First-principles data

## Pd5Pt7Zn2Al2 in I-42m
r²SCAN results
remark: doubtful: it includes the strain energy of another functional's geometry
enthalpy of mixing ΔH_mix from the P4/mmm end members Pt6ZnAl and Pd6ZnAl: -5.240 meV/atom